## Au2CdPbS4 (space group Pmn21)
SCAN results
computed bandgap energy: 0.38 eV

## ThSnTe3 (space group P21/m)
DD-RSH-CAM results
computed lowest direct band-gap energy E_dir: 0.958 eV

## L12 Cu3Ag (space group Pm-3m)
N12-SX results
D(E) averaged from about 0.2 eV below to about 0.2 eV above EF: 0.291 states/eV per atom
mean carrier speed at the Fermi energy: 10.42 10⁵ m/s

## RbBrCl2 (space group R-3m), +1% equibiaxial strain in (0001)
rSCAN results
electron effective mass m*: 1.07 m₀

## Fe7Pb (space group I4/mmm)
LDA results
D(E) averaged from about 0.2 eV below to about 0.2 eV above EF: 1.046 states/eV per atom
spin polarisation of the electronic states near the Fermi level: 2.31 %
highest spin moment of any atom: 2.475 μ_B
E_MAE (easy axis > 0): -0.056 meV atom⁻¹
magnetocrystalline anisotropy energy per unit volume (positive values favor an easy axis): -0.760 MJ/m³
orbital magnetic moment of the most magnetic element: 0.057 μ_B

## N3Cl (space group Cmc21), at 4 GPa
vdW-DF results
average volume per atom: 15.1 Å³ per atom

## LaIr3Ni2 (space group P6/mmm)
N12 results
K0: 208 GPa

## Ta5W3 (space group P4/mmm)
r2SCAN results
average volume per atom: 17.2 Å³ per atom

## LaNiAl (space group C2/m)
HISS+SOC results
computed bandgap energy: 0.00 eV
experiment: LaNiAl (phase not stated): band gap = 0 eV (a metal, no gap)

## Sc2AuAl (space group P4/mmm)
PBEsol results
E_form: -0.63 eV atom⁻¹

## Zn7InN2 (space group P4/mmm)
MACE-MPA-0 (machine-learned potential) results
average volume per atom: 14.8 Å³ per atom

## SrMgLa2O5 (space group Immm)
PBEsol+D3 results
average volume per atom: 14.7 Å³ per atom